* gas-phase reaction SnCl4(OH2) → SnCl4 + H2O: ωB97M-V//PBE0-D3(BJ) (remark: not checked against measurements) bond dissociation enthalpy at 298 K 28.4 kJ/mol, Gibbs energy of reaction at 298 K and 1 bar -6 kJ/mol, Gibbs energy of reaction at 500 K and 1 bar -30 kJ/mol, Gibbs energy of reaction at 700 K and 1 bar -53 kJ/mol
* gas-phase reaction InH(NMe2)2 → InH(NMe2) + NMe2: PBE0-D3(BJ) (remark: not checked against measurements) bond dissociation enthalpy at 298 K 229.2 kJ/mol, reaction entropy at 298 K and 1 bar 185 J/(mol K)